Calculated properties

Ag3InZn3 (P6_3/m, No. 176)
functional: GGA-PBEsol
density of states within about 0.4 eV of the Fermi level: 0.241 states/eV per atom

Ba2Ga3Ge4In (P-4m2, No. 115), neutral gallium vacancy (5-fold site), supercell size: 30 atoms
functional: r²SCAN
density of states within about 0.4 eV of the Fermi level: 0.294 states/eV per atom